Calculations on ZrHf2C2N [No. 156] with PET-OMat-S (machine-learned potential) yield a lowest q = 0 optical phonon frequency ν_opt (minus sign if imaginary) of 107.3 1/cm.

With PET-OMAD-S (machine-learned potential), we obtain for In2B2N3P [No. 38] (remark: doubtful: it relaxed to a cell whose proportions differ from the given one's by over 8%) a lowest q = 0 optical phonon frequency ν_opt (minus sign if imaginary) of -372.5 1/cm.

With MACE-MPA-0 (machine-learned potential), we obtain for ScAu2MnO4 [P-3m1] a lowest q = 0 optical phonon frequency ν_opt (minus sign if imaginary) of -69.48 1/cm.

Calculations on hafnium molybdenum nitride (HfMoN2) [No. 187] (at p = 12 GPa) with MACE-MPA-0 (machine-learned potential) yield a lowest q = 0 optical phonon frequency ν_opt (minus sign if imaginary) of 150.9 1/cm.

With MACE-MPA-0 (machine-learned potential), we obtain for lead scandium niobium oxide (Pb2ScNbO6) [No. 38] a lowest q = 0 optical phonon frequency ν_opt (minus sign if imaginary) of 42.48 1/cm.

With DFT-PBEsol, we obtain for NbRu2Pt intermetallic [No. 225] a lowest q = 0 optical phonon frequency ν_opt (minus sign if imaginary) of 115.9 1/cm.

Calculations on ZrHfCN [No. 11] with MACE-MPA-0 (machine-learned potential) yield a lowest q = 0 optical phonon frequency ν_opt (minus sign if imaginary) of 109.0 1/cm.

With DFT-r2SCAN, we obtain for rutile TiO2 [P42/mnm] a lowest q = 0 optical phonon frequency ν_opt (minus sign if imaginary) of 77.29 1/cm, an ε∞ (isotropic average) of 6.997 and a direction-averaged n(0) of 2.645. As measured, it has an electronic permittivity of 7 (rutile) and a refractive index of 2.9 (rutile, larger of the two principal indices).

Calculations on PbYPS [No. 123] (-1.5% biaxial strain parallel to (001)) with MACE-MPA-0 (machine-learned potential) yield a lowest q = 0 optical phonon frequency ν_opt (minus sign if imaginary) of 59.14 1/cm.

With PET-OMat-S+D3(BJ) (machine-learned potential), we obtain for chalcopyrite GaLiTe2 [No. 122] a lowest q = 0 optical phonon frequency ν_opt (minus sign if imaginary) of 45.06 1/cm.

Calculations on ZnSiN2 [No. 166] (-1% biaxial strain parallel to (0001)) with DFT-PBE yield a lowest q = 0 optical phonon frequency ν_opt (minus sign if imaginary) of 83.29 1/cm, an ε∞ (isotropic average) of 6.820, a direction-averaged n(0) of 2.612 and a double refraction (ne − no) of 0.221. In the lab, ZnSiN2 (Pna21) shows a refractive index of 2.18 (film, at 676.4 nm, in the basal plane, TM guided mode, assumed to be n_y).

Calculations on RePdAgIn intermetallic [No. 216] (at p = 4 GPa) with DFT-PBEsol yield a lowest q = 0 optical phonon frequency ν_opt (minus sign if imaginary) of 112.3 1/cm.

With DFT-PBE, we obtain for gallium aluminum antimonide (GaAlSb2) [No. 156] (-4.5% (11-20) biaxial strain, out-of-plane dimension fixed) a lowest q = 0 optical phonon frequency ν_opt (minus sign if imaginary) of 24.50 1/cm.

Calculations on scandium indium nitride (ScInN2) [No. 156] with revPBE+D3(BJ)-ATM yield a lowest q = 0 optical phonon frequency ν_opt (minus sign if imaginary) of 117.9 1/cm and an ε∞ (isotropic average) of 6.797.

With DFT-PBE, we obtain for MgC2 [I4/mmm] a lowest q = 0 optical phonon frequency ν_opt (minus sign if imaginary) of 123.2 1/cm and an ε∞ (isotropic average) of 4.401.

With PET-MAD-S 1.6 (machine-learned potential), we obtain for PtAl2 [Fm-3m] (on the lattice of PtIn2) a lowest q = 0 optical phonon frequency ν_opt (minus sign if imaginary) of 127.4 1/cm.